First-principles data

When the (010) orthorhombic yttrium niobium nitride YNbN2 surface [Pnma, orthorhombic] (d_slab = 8.1 Å) is calculated with r²SCAN, the ⟨dNN⟩ is 2.107 Å, the slab thickness d between the centres of the outermost atoms is 6.492 Å and the separation of the closest pair of atoms is 1.967 Å. We ran r²SCAN on the (110) orthorhombic nickel bismuth telluride NiBiTe surface [Pmn2_1, orthorhombic] (d_slab = 12.7 Å) and found that its ⟨dNN⟩ is 2.570 Å, its slab thickness d between the centres of the outermost atoms is 11.00 Å and its separation of the closest pair of atoms is 2.494 Å. We ran HSE06 on the (010) orthorhombic cadmium mercury sulfide Cd2HgS3 surface [Cmc2_1, orthorhombic] (d_slab = 7.2 Å) and found that its ⟨dNN⟩ is 2.470 Å, its slab thickness d between the centres of the outermost atoms is 5.366 Å and its separation of the closest pair of atoms is 2.415 Å. We ran r²SCAN on the (10-10) hexagonal Hf-Au-Cu-Zn compound Hf3AuCu2Zn3 surface [P-62m, hexagonal] (d_slab = 12.0 Å) and found that its ⟨dNN⟩ is 2.584 Å, its slab thickness d between the centres of the outermost atoms is 10.57 Å and its separation of the closest pair of atoms is 2.481 Å. We ran HSE06 on the (100) tetragonal ordered Mg0.4Zn0.6Te surface [I-4m2, tetragonal] (d_slab = 6.6 Å) and found that its ⟨dNN⟩ is 2.657 Å, its slab thickness d between the centres of the outermost atoms is 4.789 Å and its separation of the closest pair of atoms is 2.610 Å. We ran r²SCAN on the (001) tetragonal magnesium tantalum germanide MgTaGe surface [P4/nmm, tetragonal] (d_slab = 14.0 Å) and found that its ⟨dNN⟩ is 2.764 Å, its slab thickness d between the centres of the outermost atoms is 11.64 Å and its separation of the closest pair of atoms is 2.737 Å. When the (110) cubic Mn-Ru-Ni-Ga compound MnRuNiGa surface [F-43m, cubic] (d_slab = 4.1 Å) is calculated with r²SCAN, the ⟨dNN⟩ is 2.485 Å, the slab thickness d between the centres of the outermost atoms is 2.375 Å and the separation of the closest pair of atoms is 2.470 Å. We ran PBEsol on the (110) tetragonal Mn-Pd-Al compound MnPd3Al4 surface [P4/mmm, tetragonal] (d_slab = 8.4 Å) and found that its ⟨dNN⟩ is 2.550 Å, its slab thickness d between the centres of the outermost atoms is 6.594 Å and its separation of the closest pair of atoms is 2.470 Å. When a (11-20) film of potassium zinc phosphide KZnP (thickness t ≈ 10 Å (ordered-cell indices), Na substitution at the outermost K sites) is calculated with PBEsol, the ⟨dNN⟩ is 2.513 Å, the thickness between the outermost atoms is 9.188 Å and the substituent–host nearest-neighbor distance in the film is 2.791 Å. We ran r²SCAN on the (110) surface of Sc5Ir4Ga [P4/mmm] (4.5 Å film) and found that its ⟨dNN⟩ is 2.656 Å, its slab thickness d between the centres of the outermost atoms is 2.396 Å and its separation of the closest pair of atoms is 2.610 Å. We ran PBEsol on a (010) film of Hf2ZrIn3 (about 13 Å thick ({110} on the underlying tetragonal axes), with Ga for the outermost In) and found that its ⟨dNN⟩ is 3.027 Å, its thickness between the outermost atoms is 10.74 Å and its substituent–host nearest-neighbor distance in the film is 2.992 Å. When the (0001) rhombohedral Mn-Bi compound Mn2Bi3 surface [R-3c, rhombohedral] (d_slab = 8.7 Å) is calculated with r²SCAN, the ⟨dNN⟩ is 2.780 Å, the slab thickness d between the centres of the outermost atoms is 8.302 Å and the separation of the closest pair of atoms is 2.718 Å. When the (101) tetragonal ordered Mg0.2Zn0.8Zr surface [P4/mmm, tetragonal] (d_slab = 13.0 Å) is calculated with r²SCAN, the ⟨dNN⟩ is 2.855 Å, the slab thickness d between the centres of the outermost atoms is 12.26 Å and the separation of the closest pair of atoms is 2.769 Å. We ran HSE06 on the (11-20) trigonal potassium lithium manganese chloride KLiMnCl6 surface [P312, trigonal] (d_slab = 12.5 Å) and found that its ⟨dNN⟩ is 2.338 Å, its slab thickness d between the centres of the outermost atoms is 12.64 Å and its separation of the closest pair of atoms is 2.139 Å. When the (11-20) rhombohedral zirconium gallium carbide Zr2GaC surface [R3m, rhombohedral] (d_slab = 6.6 Å) is calculated with r²SCAN, the ⟨dNN⟩ is 2.268 Å, the slab thickness d between the centres of the outermost atoms is 4.925 Å and the separation of the closest pair of atoms is 2.139 Å. When the (010) orthorhombic Ga2InN2As surface [Imm2, orthorhombic] (d_slab = 5.4 Å) is calculated with r²SCAN, the ⟨dNN⟩ is 2.078 Å, the slab thickness d between the centres of the outermost atoms is 4.685 Å and the separation of the closest pair of atoms is 1.914 Å. When the (10-10) hexagonal Mn-Ni compound Mn5Ni surface [P-62m, hexagonal] (d_slab = 11.1 Å) is calculated with PBEsol (remark: doubtful), the ⟨dNN⟩ is 2.386 Å, the slab thickness d between the centres of the outermost atoms is 10.15 Å and the separation of the closest pair of atoms is 2.368 Å. When the (001) surface of CoS2 [Pa-3] (8.1 Å film) is calculated with PBEsol, the ⟨dNN⟩ is 2.171 Å, the slab thickness d between the centres of the outermost atoms is 6.660 Å and the separation of the closest pair of atoms is 2.141 Å. We ran r²SCAN on the (10-11) surface of Co2ZnSn4 [R-3m] (7.2 Å film) and found that its ⟨dNN⟩ is 2.537 Å, its slab thickness d between the centres of the outermost atoms is 5.955 Å and its separation of the closest pair of atoms is 2.425 Å. We ran HSE06+D3 on a sheet of monoclinic BiSb5SeTe8 [Cm, monoclinic] (1-layer) and found that its ⟨dNN⟩ is 2.957 Å, its thickness between the outermost atoms is 7.459 Å, its cell length a is 4.231 Å and its cell parameter along the b axis is 22.04 Å. We ran r²SCAN on the (110) surface of Pd7Al3 [C2/m] (11.6 Å film) and found that its ⟨dNN⟩ is 2.508 Å, its slab thickness d between the centres of the outermost atoms is 10.55 Å and its separation of the closest pair of atoms is 2.441 Å. When the (11-20) surface of LaIrZn [P-6m2] (4.3 Å film) is calculated with r²SCAN, the ⟨dNN⟩ is 2.620 Å, the slab thickness d between the centres of the outermost atoms is 3.263 Å and the separation of the closest pair of atoms is 2.486 Å. We ran r²SCAN on the (001) orthorhombic Mg-Ga-Al compound Mg6Ga5Al surface [Immm, orthorhombic] (d_slab = 12.8 Å) and found that its ⟨dNN⟩ is 2.867 Å, its slab thickness d between the centres of the outermost atoms is 11.08 Å and its separation of the closest pair of atoms is 2.838 Å. We ran r²SCAN on the (110) surface of ZrAu2Al [Fm-3m] (9.3 Å film) and found that its ⟨dNN⟩ is 2.808 Å, its slab thickness d between the centres of the outermost atoms is 7.243 Å and its separation of the closest pair of atoms is 2.777 Å.